Task: estimate the PBEsol ΔSCF on r2SCAN+rVV10 geometries result for an Al atom (bonded to 3 F, and to O of the surface) of intact adsorbed AlF3 on hydroxylated α-Al2O3(0001), with 15.3 bridging OH per nm² (coverage 0.73 per nm²) (remark: not checked against measurements).
Answer: Al 2p3/2 core-level shift with respect to Al bound to 3 F atoms in gaseous AlF₃ -4.08 eV